DFT results

crystal, system, functional, remark, result
a free-standing (001) film of 6 cation layers cut from monoclinic (P21/c) HfO2, with 4 H2O taken up on each face per 26 Å² cell, r2SCAN+rVV10, not checked against measurements; some molecules are loosely bound and turn easily; sensitive to the arrangement of H, "vacuum-level difference ΔE_vac between the two sides (absolute value) 0.01 eV; ionisation potential shift relative to the clean slab (measured from the bulk valence band maximum, averaged over the two faces) -1.05 eV"
a free-standing (112) film of 8 cation layers cut from tetragonal (P42/nmc) ZrO2, "indexed on a 3.6 × 3.6 × 5.2 Å cell, with 3 H2O taken up on each face per 37 Å² cell", r2SCAN on r2SCAN+rVV10 geometries, not checked against measurements; it may have no barrier to the lower form; some molecules are loosely bound and turn easily; sensitive to the arrangement of H; only metastable, vacuum-level difference ΔE_vac between the two sides (absolute value) 0.00 eV
"free-standing Hf0.5Zr0.5O2 slab (parent phase: tetragonal P42/nmc, orientation: (110), cation layers: 6)", "indexed with a = 3.6 Å, b = 3.6 Å, c = 5.2 Å, alternating Hf/Zr layers, coverage of 2 HCl per 26 Å² surface cell on each side", HSE06 on r2SCAN+rVV10 geometries, not checked against measurements; it may have no barrier to the lower form; sensitive to the arrangement of H; only metastable, "vacuum-level difference ΔE_vac between the two sides (absolute value) 0.01 eV; ionisation potential shift relative to the clean slab (measured from the bulk valence band maximum, averaged over the two faces) 0.73 eV"